compound	space group	system	method	remark	result
trigonal Ge3N4	P31c	+2.4% [0001] uniaxial strain	SevenNet-0 (machine-learned potential)	-	strain energy 5.134 meV atom⁻¹; axial stress under uniaxial loading (tensile positive) 5.332 GPa
Cd3SeTe2	I-4m2	-3.6% uniaxial strain along [100]	PET-OMAD-S (machine-learned potential)	-	strain energy 5.552 meV atom⁻¹; axial stress under uniaxial loading (tensile positive) -1.525 GPa
kesterite-type Cu2ZnSnS4	-	+2% biaxial strain parallel to (001), zero out-of-plane strain	CHGNet 0.3.0 (machine-learned potential)	-	strain energy 6.060 meV atom⁻¹; mean in-plane stress (negative in compression) 2.311 GPa
orthorhombic ordered Ga0.75Al0.25As	Amm2	-1.5% [001] uniaxial strain	GFN1-xTB (tight binding)	-	strain energy 0.839 meV atom⁻¹; axial stress under uniaxial loading (tensile positive) -0.768 GPa
orthorhombic CaTiO3	Pnma	+0.5% [001] uniaxial strain	PET-MAD-S 1.6 (machine-learned potential)	-	strain energy 0.231 meV atom⁻¹; axial stress under uniaxial loading (tensile positive) 1.276 GPa
lanarkite-type Pb2MoO5	-	-2% [010] uniaxial strain	PET-OMat-S (machine-learned potential)	-	strain energy 1.227 meV atom⁻¹; axial stress under uniaxial loading (tensile positive) -1.058 GPa
SrCa2F6	I4/mmm	-1.5% uniaxial strain along [100]	PBEsol	-	strain energy 1.088 meV atom⁻¹; axial stress under uniaxial loading (tensile positive) -1.377 GPa
WPI	-	sheet, -1.5% biaxial strain in its plane	MACE-MPA-0 (machine-learned potential)	-	strain energy 5.858 meV atom⁻¹; mean normal membrane stress (tension positive) -1.773 N/m
TiVC2	R-3m	+1.12% shear strain between [1-100] and [0001]	PET-OMAD-S (machine-learned potential)	-	strain energy 0.695 meV atom⁻¹; stress in shear 2.171 GPa
PdPtSe2S2	-	sheet, +0.75% uniaxial strain along a shortest lattice vector	PBE	-	strain energy 0.349 meV atom⁻¹; uniaxial membrane stress (negative in compression) 0.385 N/m
orthorhombic ordered Sn0.5Ge0.5O2	Cmmm	biaxially strained by -2% in the (001) plane	rigid-ion Morse (force field)	-	strain energy 13.25 meV atom⁻¹; mean in-plane stress (negative in compression) -10.24 GPa
orthorhombic FeNiB	Amm2	+1.5% [001] uniaxial strain, lateral dimensions fixed	MACE-MPA-0 (machine-learned potential)	-	strain energy 2.596 meV atom⁻¹; axial stress under uniaxial loading (tensile positive) 6.021 GPa
tetragonal BaSrTi2O6	P4/mmm	-1.5% [001] uniaxial strain	rigid-ion Morse (force field)	-	strain energy 1.381 meV atom⁻¹; axial stress under uniaxial loading (tensile positive) -2.387 GPa
trigonal W2Mo2SeTe7	P3m1	+3.6% [1-100]/[0001] shear strain	rev-vdW-DF2	-	strain energy 1.853 meV atom⁻¹; stress in shear 0.499 GPa
PbZnTe2	-	sheet, +1% biaxial strain in its plane	PBE	-	strain energy 1.451 meV atom⁻¹; mean normal membrane stress (tension positive) 0.590 N/m
orthorhombic Al5B2P7	Imm2	biaxially strained by -1.5% in the (001) plane	GFN1-xTB (tight binding)	-	strain energy 3.489 meV atom⁻¹; mean in-plane stress (negative in compression) -2.050 GPa
orthorhombic tridymite (SiO2)	C2221	biaxially strained by +0.75% in the (001) plane	non-SCC DFTB (tight binding)	-	strain energy 0.362 meV atom⁻¹; mean in-plane stress (negative in compression) 0.558 GPa
TiSn3Se8	P-3m1	-2% uniaxial strain along [1-100]	MACE-MPA-0+D3(BJ) (machine-learned potential)	-	strain energy 2.690 meV atom⁻¹; axial stress under uniaxial loading (tensile positive) -1.744 GPa
trigonal SnGeSi2O8	P3	+2.4% biaxial strain parallel to (0001), zero out-of-plane strain	MACE-MPA-0 (machine-learned potential)	-	strain energy 4.443 meV atom⁻¹; mean in-plane stress (negative in compression) 1.601 GPa
YSc4Al2N7	I4mm	-1.6% biaxial strain in the (100) plane	SevenNet-l3i5 (machine-learned potential)	-	strain energy 6.754 meV atom⁻¹; mean in-plane stress (negative in compression) -6.191 GPa
beta-Li2SO4	P21/c	-0.75% uniaxial strain along [010]	MACE-MPA-0 (machine-learned potential)	-	strain energy 0.128 meV atom⁻¹; axial stress under uniaxial loading (tensile positive) -0.443 GPa
In2GaSb3	I-4m2	+3% biaxial strain in the (001) plane	PBE	doubtful	strain energy 10.23 meV atom⁻¹
Cd2MnS3	Imm2	+1.5% uniaxial strain along [010]	CHGNet 0.3.0+D3(BJ) (machine-learned potential)	-	strain energy 0.297 meV atom⁻¹; axial stress under uniaxial loading (tensile positive) 0.269 GPa
CuGaSeTe	I212121	+2% biaxial strain in the (001) plane	LDA	-	strain energy 4.750 meV atom⁻¹; mean in-plane stress (negative in compression) 1.597 GPa